Y7MoSi8O28(110) surface (P1) by r²SCAN => surface energy per unit area 1.2 J/m²